Relaxed structures from a DFT study of interstitial H near the interface of Hf0.5Zr0.5O2/SiO2 on Si(001)

They can include metastable forms and reference structures, such as a clean host or a free molecule. Learned potentials proposed many of the starting structures, and made any amorphous part.

A periodic cell (H9Hf34O260Si244Zr32, net moment 1 μB), relaxed in HSE06:
579
Lattice="10.8885 10.8885 0 -10.8885 10.8885 0 1.0861 -0.355 38.0228" pbc="T T T"
O -2.562 8.107 0.22
O -8.031 13.61 0.161
O 2.86 13.61 0.163
O -2.56 18.996 0.219
Si -1.421 9.261 0.273
Si -6.856 14.735 0.296
Si 4.036 14.734 0.295
Si -1.419 20.15 0.27
Si 1.599 1.722 0.423
Si 2.011 7.05 0.384
Si -6.775 9.388 0.437
Si 4.112 9.386 0.437
Si 1.602 12.611 0.429
Si 2.015 17.94 0.379
Si -3.679 6.966 0.506
Si -3.677 17.856 0.507
Si -1.706 3.569 0.625
Si -3.379 12.681 0.589
Si 7.51 12.68 0.585
Si -1.705 14.457 0.628
Si 0.25 8.145 1.555
Si -8.054 10.94 1.63
Si 2.835 10.939 1.631
Si 0.251 19.033 1.552
Si 3.03 5.457 1.727
Si -2.402 10.9 1.723
Si 8.487 10.9 1.721
Si -5.214 13.668 1.67
Si 5.677 13.666 1.668
Si 3.031 16.346 1.723
Si -2.572 5.381 1.81
Si -5.247 8.188 1.754
Si 5.642 8.189 1.755
Si -2.571 16.27 1.812
Si 0.107 2.757 1.859
Si 0.108 13.646 1.863
Si -1.095 6.791 3.002
Si -9.355 9.531 3.004
Si 1.533 9.531 3.006
Si -6.613 12.265 2.987
Si 4.277 12.265 2.986
Si -1.094 17.681 3.002
Si 1.563 4.154 3.074
Si -6.542 6.797 3.131
Si 4.347 6.798 3.132
Si -3.85 9.567 3.054
Si 7.04 9.568 3.053
Si 1.565 15.045 3.073
Si -1.1 1.289 3.196
Si -3.96 4.105 3.165
Si -1.1 12.177 3.198
Si -3.96 14.994 3.166
Si -2.535 2.705 4.44
Si 0.218 5.486 4.445
Si -7.972 8.188 4.389
Si -2.477 8.162 4.375
Si 2.917 8.189 4.39
Si -5.253 10.913 4.388
Si 5.636 10.914 4.388
Si -7.956 13.627 4.383
Si -2.535 13.594 4.441
Si 2.934 13.627 4.382
Si 0.22 16.375 4.445
Si -2.477 19.051 4.374
Si -5.241 5.465 4.541
Si -10.627 10.834 4.499
Si 0.262 10.834 4.501
Si -5.241 16.355 4.542
Si -1.152 4.09 5.775
Si 4.256 4.081 5.806
Si -3.826 6.834 5.806
Si 1.573 6.844 5.782
Si -6.598 9.542 5.763
Si -1.147 9.494 5.798
Si 4.291 9.543 5.763
Si -3.902 12.25 5.783
Si -9.279 12.258 5.79
Si 1.612 12.259 5.79
Si 6.986 12.25 5.783
Si -1.15 14.979 5.774
Si 4.257 14.969 5.807
Si -3.826 17.724 5.806
Si 1.574 17.732 5.783
Si -1.147 20.384 5.798
Si 0.217 2.728 7.133
Si 2.914 5.473 7.138
Si -5.221 8.19 7.138
Si 5.667 8.193 7.138
Si -2.52 10.884 7.114
Si 8.368 10.885 7.115
Si -5.246 13.617 7.141
Si 0.219 13.616 7.133
Si 5.642 13.617 7.143
Si 2.915 16.36 7.138
Si -2.491 5.448 7.166
Si 0.212 8.157 7.166
Si -7.931 10.906 7.161
Si 2.958 10.907 7.161
Si -2.49 16.337 7.165
Si 0.212 19.046 7.167
Si -1.168 1.362 8.476
Si -3.884 4.081 8.499
Si 1.564 4.116 8.49
Si -6.587 6.809 8.49
Si -1.139 6.806 8.537
Si 4.299 6.813 8.489
Si -9.312 9.529 8.498
Si -3.856 9.546 8.502
Si 1.577 9.53 8.496
Si 7.032 9.549 8.503
Si -1.166 12.249 8.472
Si -6.57 12.268 8.524
Si 4.317 12.269 8.527
Si -3.883 14.971 8.496
Si 1.566 15.003 8.492
Si -1.139 17.695 8.538
Si 2.958 2.787 9.836
Si 0.176 10.869 9.826
Si 11.063 10.871 9.827
Si 2.956 13.674 9.843
Si -5.235 5.445 9.862
Si 0.214 5.443 9.887
Si 5.654 5.449 9.857
Si -7.929 8.181 9.856
Si -2.516 8.177 9.878
Si 2.957 8.185 9.858
Si 8.373 8.179 9.878
Si -5.188 10.915 9.868
Si 5.7 10.915 9.872
Si -2.533 13.595 9.85
Si 8.353 13.597 9.857
Si 0.215 16.33 9.887
Si 1.566 1.383 11.07
Si 1.563 12.268 11.077
Si -1.197 4.085 11.198
Si -3.893 6.814 11.217
Si 1.59 6.824 11.215
Si 6.992 6.818 11.216
Si -6.526 9.536 11.194
Si 4.358 9.54 11.198
Si -1.198 14.969 11.194
Si 1.594 17.71 11.214
Si 4.322 4.111 11.266
Si -1.175 9.541 11.26
Si 9.713 9.541 11.263
Si -3.855 12.25 11.284
Si 7.031 12.251 11.291
Si 4.322 14.995 11.275
Si 0.182 2.657 12.435
Si -7.913 10.979 12.395
Si 2.972 10.979 12.406
Si 0.174 13.541 12.44
Si -2.548 5.46 12.577
Si 2.972 5.523 12.602
Si -5.197 8.182 12.626
Si 0.224 8.175 12.575
Si 5.686 8.184 12.627
Si -2.548 16.348 12.565
Si 2.97 16.408 12.607
Si 0.232 19.066 12.572
Si -2.547 10.854 12.691
Si 8.339 10.854 12.696
Si -5.202 13.629 12.65
Si 5.68 13.62 12.667
Si 1.541 4.049 13.705
Si -9.209 9.611 13.74
Si 1.668 9.61 13.741
Si 1.539 14.929 13.706
Si -1.154 6.817 13.925
Si -6.6 12.215 13.914
Si -1.11 12.217 13.939
Si 4.279 12.208 13.941
Si 9.793 12.215 13.928
Si -1.146 17.697 13.907
Si -6.627 6.93 14.043
Si 4.255 6.932 14.044
Si -3.876 15.022 14.027
Si 7.017 15.01 14.035
Si -3.868 9.48 14.137
Si 7.009 9.483 14.142
Si 2.64 2.533 15.065
Si 0.052 5.184 15.061
Si 2.617 13.412 15.086
Si 0.052 16.065 15.058
Si 0.579 0.199 15.156
Si -2.154 2.967 15.198
Si -7.572 8.806 15.199
Si 3.278 8.782 15.216
Si -5.762 10.423 15.207
Si 5.103 10.401 15.231
Si 0.559 11.075 15.16
Si -2.172 13.867 15.202
Si -5.035 5.774 15.315
Si 5.854 5.783 15.318
Si 8.255 7.841 15.43
Si -2.643 7.845 15.461
O 1.579 1.41 15.592
O 1.559 12.283 15.603
O -1.038 4.087 15.662
O -1.041 14.973 15.658
O -3.825 6.77 15.765
O 7.074 6.772 15.76
H 0.838 5.809 16.146
H 0.851 16.686 16.136
O 3.072 3.334 16.41
O 3.016 14.222 16.435
O -2.739 13.137 16.548
O 8.201 13.09 16.541
O 0.315 10.249 16.556
H -5.489 10.844 16.611
H 5.389 10.823 16.632
O 0.352 21.163 16.566
O 5.113 5.444 16.728
O -8.314 8.733 16.69
O 2.493 8.66 16.683
O 5.108 16.311 16.722
O -1.975 8.103 16.946
O -1.921 18.979 16.899
Si 1.288 9.371 17.531
Si 1.34 20.288 17.523
O 6.525 14.505 17.879
O -0.799 16.787 17.948
Si 2.616 3.401 17.96
O -0.832 5.939 17.989
Si 7.89 13.65 18.027
Si -3.022 13.673 18.05
Si 2.599 14.276 17.996
O -4.355 14.579 17.96
O 1.099 4.009 18.086
Si 5.333 15.562 18.127
Si -1.023 18.38 18.111
O 0.423 19.11 18.145
Si 5.32 4.735 18.157
Si -1.099 7.524 18.194
O 0.336 8.265 18.222
O 1.099 14.9 18.186
O -1.625 3.505 18.503
O -1.626 14.366 18.532
O 3.847 4.229 18.64
Si -0.355 4.529 18.646
O -8.196 12.805 18.575
O 2.657 12.793 18.604
O 3.864 15.083 18.644
O -8.935 10.284 18.734
O 1.966 10.272 18.686
Si -0.373 15.408 18.706
O -3.486 12.472 19.001
O 7.457 12.489 19.034
O -4.947 5.611 19.3
O 5.868 5.713 19.324
Si 2.044 11.645 19.543
Si -8.8 11.683 19.549
O -1.886 7.755 19.622
O -1.73 18.629 19.581
O 0.604 1.33 19.942
O 0.542 12.132 19.93
O -4.269 10.137 19.975
O 6.69 10.145 19.965
O -0.141 4.783 20.219
Si -3.4 11.493 20.268
Si 7.561 11.479 20.279
O -0.241 15.719 20.28
O -1.81 11.178 20.422
O 9.161 11.206 20.42
Si -4.493 5.256 20.814
Si -4.495 16.278 20.825
O -7.931 11.51 20.894
O 2.907 11.462 20.883
O -3.086 15.532 21.009
Si -0.978 18.463 21.021
Si -0.496 1.095 21.071
O -3.046 4.614 21.092
Si -0.55 11.92 21.075
Si -1.68 8.034 21.213
Hf -4.872 8.862 21.321
Hf 5.921 9.003 21.362
H 1.077 18.186 21.361
O -4.51 6.726 21.514
O 6.436 6.907 21.465
O -0.486 8.977 21.533
O 5.307 15.116 21.466
O -5.559 15.257 21.536
O -3.844 12.122 21.677
O 7.09 12.078 21.695
O 3.235 16.662 21.666
Zr -1.146 4.536 21.833
O 3.218 5.824 21.752
O -6.727 8.264 21.841
O -0.852 2.468 21.921
O -0.897 13.316 21.893
Zr -1.284 15.339 21.902
O -0.709 19.783 21.875
O -3.012 8.631 22.039
O 1.622 18.661 22.045
O -1.556 6.643 22.098
O 4.149 8.288 22.096
O -1.682 17.483 22.143
O 2.927 3.19 22.205
O 1.529 7.734 22.22
O 2.912 14.036 22.177
Si 3.911 15.278 22.22
Si 3.912 4.453 22.256
O 0.024 11.169 22.389
O 10.991 11.203 22.36
Si 3.109 18.086 22.38
Si 2.985 7.233 22.494
O 7.321 9.049 22.641
O -5.495 10.291 22.622
O 5.044 10.548 22.634
Hf 3.21 11.916 22.778
Hf -7.73 11.972 22.807
O 0.442 15.758 23.129
O 0.408 4.816 23.194
Zr 0.633 9.256 23.172
O -8.342 9.972 23.3
Zr 0.6 20.255 23.287
Zr -3.304 6.67 23.365
Zr 7.472 7.128 23.382
O 2.473 10.021 23.367
Hf 6.549 11.715 23.573
Hf -4.3 11.757 23.586
O -5.984 12.851 23.631
O 1.585 1.867 23.717
O 1.578 12.728 23.693
O 4.917 12.915 23.68
O 3.869 4.646 23.911
O -4.419 5.053 23.867
O 3.83 15.554 23.86
O -4.264 16.168 23.917
Hf -0.471 1.621 23.969
O -2.034 4.9 23.963
Hf -0.459 12.456 23.981
O -2.501 12.834 24.038
O 8.408 12.896 24.038
O -1.885 15.517 24.021
O 3.303 18.146 24.024
O -5.044 7.63 24.083
Hf 1.868 3.866 24.228
O 3.267 7.224 24.156
Zr -6.464 9.24 24.18
Zr 4.348 9.269 24.216
Hf 1.839 14.719 24.166
O 5.756 7.698 24.338
O 0.579 18.716 24.648
O 0.542 7.84 24.743
Zr -0.472 6.033 24.804
O -2.19 7.464 24.843
O -0.271 10.662 24.813
O 10.639 10.676 24.785
Zr -0.504 16.863 24.784
O -4.667 10.168 24.945
O -2.147 18.322 24.898
O 6.156 10.194 24.954
Hf 5.04 16.829 25.042
Hf 5.057 5.942 25.085
O -7.191 11.228 25.096
Zr -3.366 14.549 25.055
Zr 7.492 14.512 25.055
O 3.67 11.248 25.153
O 0.118 3.087 25.303
O 0.143 13.975 25.29
O 1.372 5.483 25.527
O 1.361 16.379 25.491
O -4.315 12.576 25.594
O 6.594 12.575 25.586
Zr -6.332 13.105 25.786
Zr 4.533 13.102 25.774
O 2.709 3.017 25.941
O 2.711 13.93 25.92
O -5.293 14.928 25.933
O 5.58 14.936 25.975
Hf 2.123 7.34 26.083
O -7.225 8.777 26.058
O 3.642 8.81 26.125
Hf 2.108 18.203 26.058
O -4.207 6.296 26.385
O 6.692 6.292 26.484
O 3.731 16.957 26.544
O 3.747 6.069 26.601
O -2.276 9.763 26.596
O 8.615 9.768 26.575
O -1.119 6.014 26.674
O -1.087 16.894 26.693
Zr -4.068 10.657 26.819
Zr 6.807 10.659 26.81
O 1.454 0.792 26.919
Hf -2.6 7.596 26.854
Hf 8.298 7.58 26.902
Hf -0.371 10.469 26.853
Hf 10.508 10.466 26.869
O 1.448 11.697 26.947
O 1.232 20.015 26.913
O -2.91 3.761 26.957
O 1.235 9.143 26.964
Zr -7.881 10.48 26.958
Zr 3.004 10.503 27.01
O -2.91 14.643 26.972
O -0.953 1.493 27.114
O -0.957 12.389 27.107
Hf 0.931 2.737 27.217
Hf 0.928 13.637 27.183
O -6.188 11.761 27.391
O 4.722 11.778 27.412
O -4.379 8.816 27.631
O 6.529 8.826 27.655
Zr 6.492 15.818 27.945
Zr -4.378 15.819 27.989
O 1.878 6.891 28.135
O -0.953 7.923 28.131
O 1.873 17.768 28.097
O -0.94 18.82 28.144
O 7.276 12.032 28.247
O -0.503 3.935 28.265
O -3.617 12.033 28.25
O -0.494 14.813 28.274
O 2.251 3.775 28.392
O 2.249 14.652 28.381
Hf -2.014 13.407 28.46
Hf 8.865 13.413 28.454
O -5.966 14.527 28.48
O 4.91 14.554 28.504
Zr 3.345 16.368 28.549
Zr 3.342 5.499 28.568
O -2.883 6.177 28.614
O -2.845 17.051 28.658
Hf -0.947 5.875 28.835
Hf -0.913 16.749 28.845
O -5.701 6.409 28.902
O -8.128 9.708 28.931
O -0.301 10.348 28.946
O 10.608 10.347 28.932
O 5.196 6.401 28.956
O 2.748 9.722 28.982
Zr 0.795 8.529 29.067
Zr 0.817 19.408 29.054
Zr -5.282 12.773 29.277
Zr 5.601 12.773 29.267
O 0.914 1.876 29.433
Hf -5.121 8.335 29.462
Hf 5.765 8.342 29.477
O 0.901 12.766 29.466
O -3.592 14.355 29.494
O 7.291 14.361 29.478
O -5.495 10.465 29.709
O 5.397 10.477 29.726
O -7.156 12.393 29.964
O 3.728 12.399 29.963
O 0.164 6.94 30.209
O 0.203 17.829 30.207
Hf 2.356 2.968 30.284
O 9.252 12.77 30.339
Hf 2.348 13.857 30.278
O -1.648 12.766 30.351
O 2.887 15.994 30.433
O 2.896 5.087 30.457
O -3.52 8.217 30.467
O 7.373 8.222 30.466
Hf -7.294 10.362 30.583
Hf 3.606 10.374 30.612
Zr -0.017 11.385 30.672
Zr 10.881 11.392 30.662
O -1.346 4.662 30.832
O -1.328 15.549 30.836
O -6.482 8.479 30.968
O 4.414 8.489 30.991
O 0.869 9.365 30.982
O 0.901 20.261 30.962
O -5.048 13.402 31.333
O 5.845 13.395 31.331
Zr -2.966 14.139 31.495
Zr 7.913 14.142 31.486
O 1.967 0.862 31.681
O 1.051 3.685 31.733
O 1.968 11.739 31.692
O 1.067 14.585 31.748
Si -0.309 4.499 32.048
Si -3.177 8.425 32.028
Si 7.722 8.424 32.026
O 3.512 14.279 32.135
Si -0.299 15.394 32.059
O 3.499 3.376 32.155
O -3.809 4.95 32.176
Hf 0.268 7.863 32.233
O -3.801 15.838 32.179
Hf 0.285 18.76 32.226
O 2.4 7.214 32.348
O -1.72 7.863 32.29
O 2.407 18.109 32.343
O -1.702 18.759 32.272
O -3.418 9.972 32.401
O 7.481 9.97 32.401
O -1.01 11.023 32.392
O 9.887 11.02 32.374
Zr 2.511 5.184 32.557
Si -6.06 13.493 32.608
Si 4.828 13.494 32.601
Zr 2.523 16.081 32.551
O 0.344 5.812 32.707
O -3.087 12.612 32.731
O 7.813 12.611 32.718
O 0.348 16.713 32.71
O 3.222 9.847 32.792
O -7.667 9.85 32.767
O -4.378 7.615 32.858
O 6.529 7.612 32.86
Hf -6.817 7.968 33.036
Hf 4.063 7.959 33.045
Si -2.483 11.153 33.027
Si 8.415 11.153 33.019
O -6.622 12.014 32.989
O 4.259 12.017 32.983
O 4.746 16.859 33.045
O 4.753 5.972 33.053
Si -8.131 11.373 33.072
Si 2.752 11.368 33.086
O -1.105 3.597 33.171
Si -4.498 5.963 33.194
Si 6.398 5.964 33.196
O -1.098 14.488 33.177
O -5.46 14.211 33.943
O 5.427 14.208 33.939
O 0.299 8.716 34.025
O 0.304 19.611 34.02
O 1.933 0.788 34.392
O 1.93 11.675 34.404
O 2.446 5.234 34.512
O 2.451 16.126 34.505
O -3.689 5.856 34.604
O -2.642 10.966 34.646
O 8.261 10.971 34.639
O -3.683 16.74 34.608
Si -0.892 3.443 34.827
Si -0.889 14.33 34.833
O 3.422 7.645 34.908
O 3.43 18.538 34.897
O 0.63 2.883 35.177
O 0.633 13.774 35.185
O -1.619 7.465 35.348
O -1.612 18.352 35.343
O 3.488 2.54 35.429
O -1.25 4.912 35.384
O -2.08 13.394 35.352
O 3.49 13.426 35.43
O 8.805 13.4 35.351
O -1.246 15.798 35.392
Si 1.963 1.948 35.534
Si 2.455 6.486 35.536
Si -0.128 8.146 35.459
Si 1.964 12.838 35.542
Si -5.777 13.692 35.471
Si 5.114 13.688 35.467
Si 2.463 17.379 35.528
Si -0.124 19.036 35.454
Si -2.394 6.064 35.574
O -4.682 12.478 35.617
O 6.209 12.472 35.608
Si -2.389 16.952 35.575
Si -3.073 12.144 35.66
Si 7.818 12.144 35.656
O 0.948 7 35.829
O 0.956 17.894 35.822
O -0.079 9.226 36.702
O -5.454 14.694 36.717
O 5.44 14.688 36.714
O -0.078 20.115 36.698
O 1.882 1.252 36.995
O 2.883 5.917 36.996
O 1.883 12.143 37.002
O 2.891 16.81 36.988
O -3.015 6.001 37.072
O -3.012 16.894 37.073
H -5.042 9.606 37.25
H 5.843 9.603 37.248
O -2.735 11.693 37.163
O 8.154 11.692 37.158
H -0.145 3.638 37.316
H -0.144 14.526 37.32
O -6.774 7.905 37.986
O 4.112 7.902 37.989
